diamond cubic Si, O<sub>i</sub>–F<sub>i</sub> center, spin state with total moment 1 μB for defect charge 0 and 0 μB for defect charge -1, metastable form of the defect at charge 0 | HISS (remark: one charge is never the lowest (negative U); such values missed their lab check) | effective phonon energy (charge 0, along the 0/-1 configuration coordinate) 27 meV | relaxation energy (charge -1, from the geometry of charge 0) 0.61 eV | Huang Rhys factor (charge -1, from the geometry of charge 0) 16 | effective phonon energy (charge -1, along the 0/-1 configuration coordinate) 39 meV